Computed values

According to DFT-PBEsol, triclinic CaBO3 (P1) has a lowest optical phonon at the zone centre (negative if imaginary) of 96.74 cm⁻¹, a mean electronic relative permittivity of 2.974 and a long-wavelength refractive index (mean over directions) of 1.725.

At the r2SCAN+SOC level, tetragonal Ba2Fe2OSe2F2 (I4/mmm) shows a net magnetic moment of 0.89 μB per atom.

According to r2SCAN+SOC, orthorhombic La2CuSi (Pmmm) has a density of states within about 0.2 eV of the Fermi level of 0.666 states/eV per atom.

According to hybrid DFT (HSE06), trigonal RbCdYF6 (P312) (remark: without LO-TO splitting) has a highest zone-center phonon frequency of 449 cm⁻¹.